Computed values

Crystal; Space group; Theory; Result
InZr4S8; F-43m; r2SCAN meta-GGA; "nearest neighbours (In–S) 2.49 Å; nearest neighbours (Zr–S) 2.54 Å"
Ir3InB2; #51; r2SCAN meta-GGA; "nearest neighbours (Ir–B) 2.11 Å; nearest neighbours (In–In) 2.85 Å"
Co3Ni4Rh; #12; r2SCAN meta-GGA; "nearest neighbours (Co–Ni) 2.46 Å; nearest neighbours (Ni–Ni) 2.48 Å; nearest neighbours (Co–Rh) 2.50 Å"
K5NaBr6; #12; r²SCAN+rVV10; "nearest neighbours (Na–Br) 3.08 Å; nearest neighbours (K–Br) 3.22 Å"
BaLaCuTe3; #11; r²SCAN+rVV10; "nearest neighbours (Cu–Te) 2.66 Å; nearest neighbours (La–Te) 3.13 Å; nearest neighbours (Ba–Te) 3.47 Å"
Ti4W2C3As3; #15; r2SCAN meta-GGA; "nearest neighbours (W–C) 2.09 Å; nearest neighbours (Ti–C) 2.15 Å; nearest neighbours (Ti–As) 2.57 Å"
Sc4Rh2Cu; #166; r2SCAN meta-GGA; "nearest neighbours (Sc–Rh) 2.73 Å; nearest neighbours (Sc–Cu) 2.80 Å"
Mn2Au; #139; r2SCAN meta-GGA; "nearest neighbours (Mn–Mn) 2.73 Å; nearest neighbours (Mn–Au) 2.75 Å"